La₄RhGa₃ (Pmm2) was studied in r²SCAN, where its density of states at the Fermi level equals 0.84 per eV per atom.
CaAu₂Al₄Si (P4/nmm) was studied in r²SCAN, where its elastic constant C11 equals 143 GPa, its elastic constant C12 equals 72.7 GPa, its elastic constant C13 equals 77.9 GPa, its elastic constant C33 equals 163 GPa, its elastic constant C44 equals 54.8 GPa and its elastic constant C66 equals 73.0 GPa.
Within r2SCAN+rVV10, C16H12Br2F2S2 (P-1) is found to have an effective mass of holes at 4° to the b-axis of 3.1 m0, a valence-band hole effective mass at an angle of 14° to the reciprocal axis a* of 7.9 m0 and an effective mass of holes at 3° to the ab-plane normal of 19 m0.
Cs₂AgRhBr₆ (Fm3̄m) was studied in r2SCAN+rVV10 shifted to the HSE06 gap, where its coefficient of direct absorption for 589 nm light equals 0.12 per μm and its η_max of an ideal 0.5 μm thick solar cell (direct transitions only) equals 10.5 %.
Within r2SCAN+U, Sr₃YFe₂O₈ (Cm) is found to have a calculated minimum direct band gap of 0.54 eV.
Within r²SCAN, Y₂RuAuGa₄ (Amm2) is found to have a lightness (L*) of 77, a CIELAB a* (+ red, − green) of 0.00, a b* value of 3 and a metric chroma C*_ab of 3.
Within r²SCAN, FeIr₄Al₅ (P4/mmm) is found to have a calculated electronic band gap E_g with SOC included of 0.00 eV.
Within r²SCAN, WPt12Ga3 (P4/mmm) is found to have a W 5d PDOS at E_F (states/eV/W atom) of 1.12, a Pt 5d PDOS at E_F (states/eV/Pt atom) of 0.53, a Ga 4s PDOS at E_F (states/eV/Ga atom) of 0.021 and a Ga 4p PDOS at E_F (states/eV/Ga atom) of 0.069.
Within r²SCAN, SbOF₃ (Cmcm) is found to have a r2SCAN gap without SOC of 2.48 eV.
Ba₆Bi₂Te₃O₁₈ (Immm) was studied in r²SCAN, where its Bader partial charge averaged over Ba sites equals 1.62 e, its Bader partial charge averaged over Bi sites equals 2.06 e, its Bader partial charge averaged over Te sites equals 3.36 e and its Bader partial charge averaged over O sites equals -1.33 e.
Within r²SCAN, RbTl2AlF6 (R-3m) is found to have a m* of holes parallel to the (001) plane of 1.3 m0 and a m_h* along c of 22 m0.
Within r²SCAN, RaScAtO₆ (P312) is found to have a formation energy of -1.91 eV/atom.
Na₅Pr₄Ge₄O₁₆F (I4̄) was studied in r²SCAN, where its volume equals 14.0 Å³/atom.
Within r²SCAN, Ni₃CrS₄ (P4̄3m) is found to have a site-resolved magnetic moment (Ni) of 0.54 Bohr magnetons, a site-resolved magnetic moment (Cr) of -0.33 Bohr magnetons and a site-resolved magnetic moment (S) of 0.08 Bohr magnetons.
orthorhombic SrTcO₃ was studied in r²SCAN, where its 4d orbital population per Tc atom (occupied states) equals 4.8, its occupied Tc 4d band center relative to the valence band maximum equals -3.84 eV, its 2p orbital population per O atom (occupied states) equals 5.1 and its occupied O 2p band center relative to the valence band maximum equals -4.18 eV.
Within r2SCAN+rVV10, C₁₀H₈Cl₂CoN₂ (P1̄) is found to have an electric field gradient V_zz at Co of 9.38 ×10²¹ V/m², an asymmetry parameter of the electric field gradient at Co of 0.73, a magnitude of C_Q(Co) of 95.3 MHz and a highest zero-field quadrupole resonance frequency of the Co nuclei of 19.3 MHz.